Simulation summary

H at a vacancy trap site in Ni (#225) (FM, H coordinated by 5 Ni, including the vacancy formation energy, relative to H2 gas) was studied in r2SCAN on rescaled RPBE geometries (remark: not checked against measurements; this functional tends to overestimate metals' moments), where its solution energy E_sol excluding zero-point energy equals 1.42 eV and its E_sol incl. RPBE ZPE equals 1.42 eV.
Within optB88-vdW//rev-vdW-DF2, SiF2CH3 on Si-terminated NbSi2(10-12) (remark: the same calculation in rev-vdW-DF2 missed its lab check) is found to have an energy of formation from CH4(g), SiH4(g), HF(g) and H2(g) of -3.11 eV.
As measured, the (320) surface of W (Im-3m) has a work function of 4.4 eV ((320) face). W(3 2 0) surface (#229) (miscut from (110), without reconstruction) was studied in r2SCAN+rVV10 on rescaled PBEsol geometries (remark: not checked against measurements), where its electron work function equals 4.6 eV.
An antimony-on-boron substitution (SbB) in cubic BAs (#216) (charge state +2, free-carrier scattering neglected, defect concentration 1 × 10²⁰ cm⁻³) was studied in PBEsol (partly with r2SCAN force constants) + T-matrix and Boltzmann transport (remark: the same calculation in r2SCAN missed its lab check on dopants that give free carriers; from a small supercell, whose images affect the defect strongly), where its lattice thermal conductivity (T = 300 K, boundary mean free path Λb = 20 nm) equals 18.0 W m⁻¹ K⁻¹, its lattice thermal conductivity (T = 300 K, boundary mean free path Λb = 100 nm) equals 46.5 W m⁻¹ K⁻¹ and its lattice thermal conductivity (T = 300 K, boundary mean free path Λb = 1000 nm) equals 87.4 W m⁻¹ K⁻¹.
Within rev-vdW-DF2, Se-site H in free-standing 1T-HfSe2 single layer (remark: depends on the cell's size; a lower bound, as the guest's own compounds aren't counted; not checked against measurements) is found to have a ΔEf, neutral charge state, Hf-rich, H supplied by H2 gas of 0.11 eV and a ΔEf, neutral charge state, Se-rich, H supplied by H2 gas of 2.02 eV.
Within r2SCAN-D4//ωB97X-D3(BJ), MoCl4 + SiH2I2 → MoCl3I + SiH2ClI (gas-phase ligand exchange) (remark: not checked against measurements) is found to have an enthalpy of reaction at 298 K of -20.9 kJ/mol.
Within ωB97X-D3(BJ), gaseous Mo(SiH3O)(OH)Br2 is found to have a dipole moment μ of 1.79 D.
Within LC-ωPBE, a dangling bond of N3≡Ga• type near the SiO2 interface with both polar faces of Al0.25Ga0.75N (0.6 Å into the Al0.25Ga0.75N from interface 1, the metal face, (0001), of Al0.25Ga0.75N against SiO2, total charge 0, reaction: Ga• + H2O → Ga-OH + H) (remark: one path at one site in one model; the released atom ends up bonded, not free; an end point may not be fully relaxed; may include a change elsewhere in the stack; the reactants have a lower arrangement; not checked against measurements) is found to have a formation energy of the initial state from the neutral dangling bond and gas-phase H2O of -1.48 eV.
Within r2SCAN+rVV10//rev-vdW-DF2, adsorbed CHC on the Si termination of C49-TiSi2(021) (indexed with a < c < b) (remark: the same calculation in rev-vdW-DF2 missed its lab check) is found to have an E_f (vs. CH4(g), H2(g)) of 2.95 eV.
an isolated pair of neutral Rh and W atoms (lowest electronic state found) was studied in scalar-relativistic r2SCAN, where its energy separation of the two lowest-lying electronic configurations found at an internuclear distance of 0.9 Å equals 0.11 eV, its energy separation of the two lowest-lying electronic configurations found at an internuclear distance of 1 Å equals 0.34 eV, its energy separation of the two lowest-lying electronic configurations found at an internuclear distance of 1.1 Å equals 0.05 eV, its energy separation of the two lowest-lying electronic configurations found at an internuclear distance of 1.2 Å equals 0.29 eV, its energy separation of the two lowest-lying electronic configurations found at an internuclear distance of 1.3 Å equals 0.59 eV and its energy separation of the two lowest-lying electronic configurations found at an internuclear distance of 1.4 Å equals 0.83 eV.
Within r2SCAN+rVV10, WCl6 adsorbed on amorphous SiO2 with 4.1 OH per nm² (coverage 0.69 per nm², intact) (remark: one small patch, and a learned potential made the glass; the surface is metastable, as it has a lower form) is found to have a shortest H···Cl hydrogen-bond distance (surface O-H donor) of 2.22 Å and a largest change in W-Cl bond length on adsorption of 0.105 Å.
Within HSE06 on r2SCAN+rVV10 geometries, polar orthorhombic (Pca21) HfO2 with Ba on 3.12% of the cation sites and compensating vacancies on 1.56% of the O sites ((001) film at +1% biaxial strain, one quasi-random Hf31BaO63 cell, lowest unconstrained path found for polarization reversal in 32 formula units) is found to have a theoretical band gap (at the transition state) of 5.6 eV.